LDA (VWN) predicts that Nb$_{2}$TaTi$_{3}$GeSi$_{2}$ in Amm2 (remark: doubtful: it includes the strain energy of another functional's geometry) has an energy of mixing from Ti3Nb3GeSi2 and Ti3Ta3GeSi2 in the P-62m structure of -0.221 meV/atom.
LDA+SOC predicts that NbTa$_{2}$Ti$_{3}$GeSi$_{2}$ in Amm2 (remark: doubtful: it includes the strain energy of another functional's geometry) has an energy of mixing from Ti3Nb3GeSi2 and Ti3Ta3GeSi2 in the P-62m structure of 0.170 meV/atom.